Simulation summary

| Compound | Space group | Functional | Result |
|---|---|---|---|
| orthorhombic Sc₃Au₂Zn₂ | Cmmm | DFT (r2SCAN) | ε″ (interband, 0.5 eV) 76; ε″ (interband, 0.75 eV) 51; ε″ (interband, 1 eV) 32; ε″ (interband, 1.25 eV) 20; ε″ (interband, 1.5 eV) 14; ε″ (interband, 2 eV) 7.6 |
| Y3Cu2Sn4 | C2/m | DFT (r2SCAN) | ε″ (interband, 3 eV) 18; ε″ (interband, 5 eV) 8.4 |
| hexagonal Ca₂Rh₃Ir | P6₃/mmc | DFT (r2SCAN) | ε″ (interband, 0.5 eV) 46; ε″ (interband, 0.75 eV) 55; ε″ (interband, 1 eV) 47; ε″ (interband, 1.25 eV) 38; ε″ (interband, 1.5 eV) 29; ε″ (interband, 2 eV) 20 |
| orthorhombic Ba₃Ag₂Zn₉ | Immm | DFT (r2SCAN) | ε″ (interband, 0.5 eV) 87; ε″ (interband, 0.75 eV) 46; ε″ (interband, 1 eV) 28; ε″ (interband, 1.25 eV) 23; ε″ (interband, 1.5 eV) 18; ε″ (interband, 2 eV) 14 |